Co6WMoTi8 (I4/mmm) / MACE-MPA-0 (machine-learned potential) / volume 14 Å³/atom
Pt2TiSe5Te (P3m1) / r2SCAN+rVV10 / volume 23 Å³/atom
HRhS2 (Pmn21), (010) plane strained biaxially by -0.8% / rev-vdW-DF2 / volume 16 Å³/atom
In2Au3Pd2Ni2 (P1), P1 atomic arrangement / r2SCAN meta-GGA / volume 16 Å³/atom
GaCu2AuSc4 (R-3m) / r2SCAN+SOC / volume 18 Å³/atom
Hf2ScLiO6 (R3) / N12-SX / volume 12 Å³/atom
SnS2 (R-3m), -2.4% strain applied along the [1-100] axis / rev-vdW-DF2 / volume 23 Å³/atom
SnSi2O6 (C222) / rigid-ion Morse (force field) / volume 17 Å³/atom
TaVSiC3 (P3m1) / SCAN / volume 12 Å³/atom
Ca2Fe2Pb2C (C2/m) / PET-OMat-S (machine-learned potential) / volume 21 Å³/atom
Y2SiWO8 (I-4) / HSE06 hybrid DFT / volume 12 Å³/atom
ZrBa2S2Te2 (I4/mmm), -1.5% strain applied along the [001] axis / r2SCAN meta-GGA / volume 32 Å³/atom
NpF3 (P63/m) / DFT (PBEsol) / volume 16 Å³/atom
CsK2MnSe4 (I-42m) / HSE06 hybrid DFT / volume 38 Å³/atom
YWAs3 (P21/m) / WC / volume 29 Å³/atom
IrCo3Ti2 (R-3m) / DFT (PBEsol) / volume 13 Å³/atom